First-principles data

| Compound | Symmetry | Case | Functional | Remark | Direct nonradiative multiphonon hole capture cross section at T = 450 K, initial charge state 0 [cm²] | Nonradiative hole capture coefficient at 300 K, direct multiphonon emission, for a centre initially in charge state 0 [cm³/s] | E_a of the hole-capture cross-section σ_p(T) around 300 K (initial charge state q = 0) [eV] |
|---|---|---|---|---|---|---|---|
| β-Si3N4 | P63/m | magnesium–silicon defect pair (Mg_{Si}–Si_{N}), N site with Si coordination number 3 and average bond distance 1.73 Å, supercell moment 0 μB for charge +1, 1 μB for charge 0 | HSE06 + one-dimensional multiphonon theory | other routes probably dominate; such values missed their lab check badly, and real capture can be far faster | 6.6e-24 | 1.6e-17 | 0.08 |